First-principles data

gaseous Co(tmeda)(SiH3)Cl, tmeda: tetramethylethylenediamine by ωB97M-V//ωB97X-D3(BJ) → ground-state spin multiplicity 4